CdGe₄HgPd₂Y₂ (C222, orthorhombic); hybrid DFT (HSE06) (remark: doubtful: the cell and its end members may not have kept one structure); excess enthalpy over a mechanical mixture of I4̄m2 YPdCdGe₂ and I4̄m2 YPdHgGe₂: 1.696 meV atom⁻¹